Simulation summary

YCuZnAl2 (I4mm)
functional: MACE-MPA-0 (machine-learned potential)
G_H: 45.62 GPa
modulus of elasticity (Hill average): 116.5 GPa
second-order elastic constant C11: 130.9 GPa
second-order elastic constant C12: 57.01 GPa
second-order elastic constant C13: 69.95 GPa
second-order elastic constant C33: 129.7 GPa

NaAu3ZrSe4 (P-43m)
functional: WC
G_H: 9.83 GPa
modulus of elasticity (Hill average): 27.41 GPa
second-order elastic constant C11: 64.59 GPa
second-order elastic constant C12: 32.55 GPa
second-order elastic constant C44: 7.01 GPa
ν (Hill average): 0.394

ScIn4GaN6 (C2/m)
functional: PET-OMAD-S (machine-learned potential)
G_H: 94.38 GPa
modulus of elasticity (Hill average): 240.1 GPa
ν (Hill average): 0.272
longitudinal wave speed c_L in a polycrystal: 6.260 km s⁻¹
speed of sound (shear waves, polycrystal): 3.505 km s⁻¹
θ_D from the mean sound velocity: 509.4 K

Ta2WNbC4 (Cmmm)
functional: MACE-MPA-0 (machine-learned potential)
G_H: 184.2 GPa
modulus of elasticity (Hill average): 476.4 GPa
ν (Hill average): 0.293
longitudinal wave speed c_L in a polycrystal: 6.989 km s⁻¹
speed of sound (shear waves, polycrystal): 3.782 km s⁻¹
θ_D from the mean sound velocity: 563.9 K

W2Cr3Mo (Amm2)
functional: PET-OMat-S (machine-learned potential)
G_H: 113.1 GPa
modulus of elasticity (Hill average): 294.6 GPa
frequency of the highest optical mode at Γ in the computed cell: 305.5 cm^-1
energy relative to the composition-weighted average of WCr2 and WMo2 in their I4/mmm forms: 32.88 meV/atom
ν (Hill average): 0.302
longitudinal wave speed c_L in a polycrystal: 5.689 km s⁻¹

Sc3Zn2Cd (P4/mmm)
functional: SevenNet-0 (machine-learned potential)
G_H: 13.98 GPa
modulus of elasticity (Hill average): 39.28 GPa
second-order elastic constant C11: 80.23 GPa
second-order elastic constant C12: 61.03 GPa
second-order elastic constant C13: 64.24 GPa
second-order elastic constant C33: 80.73 GPa

Hf3Fe2Ni (P4/mmm)
functional: MACE-MPA-0 (machine-learned potential)
G_H: 61.06 GPa
modulus of elasticity (Hill average): 159.0 GPa
second-order elastic constant C11: 233.8 GPa
second-order elastic constant C12: 83.55 GPa
second-order elastic constant C13: 89.90 GPa
second-order elastic constant C33: 208.6 GPa

AgAl3As2Se2 (P-4m2)
functional: PET-OMAD-S (machine-learned potential)
G_H: 27.06 GPa
modulus of elasticity (Hill average): 71.09 GPa
second-order elastic constant C11: 108.6 GPa
second-order elastic constant C12: 30.94 GPa
second-order elastic constant C13: 51.27 GPa
second-order elastic constant C33: 88.25 GPa

Ca2Sb2O7 (C2/m)
functional: PET-OMat-S (machine-learned potential)
G_H: 28.22 GPa
modulus of elasticity (Hill average): 75.79 GPa
ν (Hill average): 0.343
longitudinal wave speed c_L in a polycrystal: 5.479 km s⁻¹
speed of sound (shear waves, polycrystal): 2.679 km s⁻¹
θ_D from the mean sound velocity: 350.3 K

Sn3Ge4S3Se4 (R3m)
functional: SevenNet-l3i5 (machine-learned potential)
G_H: 13.31 GPa
modulus of elasticity (Hill average): 35.33 GPa
second-order elastic constant C11: 75.67 GPa
second-order elastic constant C12: 31.03 GPa
second-order elastic constant C13: 28.11 GPa
second-order elastic constant C33: 28.74 GPa

Ba3Au2Hg2As4 (P-3m1)
functional: MACE-MPA-0 (machine-learned potential)
G_H: 25.94 GPa
modulus of elasticity (Hill average): 65.93 GPa
second-order elastic constant C11: 100.1 GPa
second-order elastic constant C12: 33.63 GPa
second-order elastic constant C13: 25.90 GPa
second-order elastic constant C33: 69.02 GPa

YAuO2 (R-3m)
functional: MACE-MPA-0 (machine-learned potential)
G_H: 33.92 GPa
modulus of elasticity (Hill average): 92.84 GPa
second-order elastic constant C11: 175.5 GPa
second-order elastic constant C12: 79.04 GPa
second-order elastic constant C13: 83.16 GPa
second-order elastic constant C33: 226.4 GPa

Fe3RuSi4 (Im-3m)
functional: r2SCAN
G_H: 121.8 GPa
modulus of elasticity (Hill average): 317.2 GPa
frequency of the highest optical mode at Γ in the computed cell: 423.8 cm^-1
energy relative to the composition-weighted average of FeSi and RuSi in their Pm-3m forms: 62.34 meV/atom
ν (Hill average): 0.302
longitudinal wave speed c_L in a polycrystal: 7.674 km s⁻¹

TaIr (Cmcm)
functional: MACE-MPA-0 (machine-learned potential)
G_H: 63.31 GPa
modulus of elasticity (Hill average): 176.3 GPa
ν (Hill average): 0.392
longitudinal wave speed c_L in a polycrystal: 4.337 km s⁻¹
speed of sound (shear waves, polycrystal): 1.827 km s⁻¹
θ_D from the mean sound velocity: 242.4 K

ScAl2Si2 (P-3m1)
functional: PET-MAD-S 1.6 (machine-learned potential)
G_H: 43.16 GPa
modulus of elasticity (Hill average): 110.5 GPa
second-order elastic constant C11: 136.3 GPa
second-order elastic constant C12: 70.24 GPa
second-order elastic constant C13: 53.20 GPa
second-order elastic constant C33: 129.0 GPa

ZnSnSSe (R-3m)
functional: PET-MAD-S 1.6 (machine-learned potential)
G_H: 23.13 GPa
modulus of elasticity (Hill average): 62.42 GPa
second-order elastic constant C11: 96.85 GPa
second-order elastic constant C12: 58.45 GPa
second-order elastic constant C13: 50.10 GPa
second-order elastic constant C33: 110.9 GPa